Calculated properties

Crystal, Case, Method, Remark, Al 2p3/2 binding energy shift relative to Al bonded to 3 C in gas-phase trimethylaluminum [eV]
α-cristobalite SiO2 (101) with silanol number α_OH = 4.9 nm⁻² (single silanols), "Al atom (in C2H6Al; bonded to 2 C, and to 2 O of the surface) of the adsorbed product of the step O-SiMe3* + AlMe3 → O-AlMe2* + SiMe4 (earlier: SiMe3(NMe2) binds at O-H and loses NMe2 as HNMe2), adsorption density 0.61 nm⁻²", PBEsol ΔSCF on r²SCAN+rVV10 geometries, not checked against measurements; the product may have lower forms, -0.36